DFT results

BaCu2GeSe2S2 (C2) by r2SCAN => magnetic moment 0.0 Bohr magnetons per atom
Cd9GeIn14S32 (C2/m) by r2SCAN => magnetic moment 0.0 Bohr magnetons per atom
Li2ZnOsO6 (R3) by r2SCAN+rVV10 => atomic volume 10 Å^3/atom
AlGaGe5O13 (P-1) by r2SCAN+rVV10 => atomic volume 9 Å^3/atom
ordered MgTe0.2Se0.8 (I4/m) by r2SCAN+rVV10 => atomic volume 21 Å^3/atom
B2C4CrTi2V3 (Pmmn) by r2SCAN => theoretical density 5.56 g/cm3, formation energy ΔE_cp relative to the most competing phases 24 meV atom⁻¹, atomisation energy per atom 6.55 eV/atom, Fermi-level density of states 0.40 per eV per atom
Al2Se3(13-1) surface (Cc) by r2SCAN => E_surf 0.5 J m-2
H6IrLaSrTe (P2/m) by r2SCAN => B_0 54 GPa
Ba2O(0001) surface (P-3m1) by RPBE => RPBE adsorption energy of N -0.96 eV
O3TlV (P21/m) by r2SCAN => shear modulus 19 GPa, modulus of elasticity in tension 46 GPa
ThB4O8 (C2/c), (100) surface by r2SCAN => E_surf 1.1 J m-2
RhPO4 (Pnma) by r2SCAN => shear modulus 69 GPa, modulus of elasticity in tension 171 GPa